Simulation summary

Q: What does LDA give for the (110) facet of Li2SiO3 (Cmc2_1, orthorhombic) (9.2 Å thick)?
A: The surface energy per unit area is 1.82 J m⁻².

Q: What does PBE give for the (110) facet of cubic InN (8.9 Å thick)?
A: The surface energy per unit area is 1.29 J m⁻².

Q: What does PBE give for the (010) surface of TiAl2 (Cmmm) (6.1 Å film)?
A: The surface energy per unit area is 1.57 J m⁻².

Task: estimate the LDA result for the (100) facet of B3Sb2As (Imm2, orthorhombic) (5.4 Å thick) (remark: doubtful: it includes the strain energy of another functional's geometry).
Answer: surface energy per unit area 1.54 J m⁻²